DFT results

Ta substituting for Ni at the coincidence interface of NiAl(110) with bcc Ta(110), one solute per 0.70 nm² of interface, lattice-matched at 2:3 surface cells with a 0° twist, mismatch strain of 0.1% and 0.1% taken up by Ta / RPBE (remark: not checked against measurements; an idealized interface, with no sites tried inside the Ta) / solute binding energy at the most stable site relative to a substitutional site in bulk NiAl, negative if bound -1.04 eV
Cl substituting for Al at the coincidence interface of NiAl(110) with N-terminated wurtzite AlN(0001̄), Γ = 1/0.93 atoms/nm², 8:11 interface supercell, twisted by 12.4°, AlN lattice strained 3.7% and -2.7% / r2SCAN (remark: not checked against measurements; an idealized interface, with no sites tried inside the AlN; the solute relaxes over 1 Å off that site) / solute binding energy at the most stable site relative to a substitutional site in bulk NiAl, negative if bound -3.31 eV